DFT-r2SCAN run on SmHfF7 in P21/c finished: incompressibility = 48 GPa
DFT-r2SCAN run on Ta4Tc in I4/m (remark: 61% if the elements aren't told apart) finished: fractional area of the dominant set of symmetry-equivalent faces on the Wulff polyhedron = 35 %